At the PBEsol level, orthorhombic ZrCoNiCu (space group Pmmm) shows a volume per atom of 13 A^3/atom.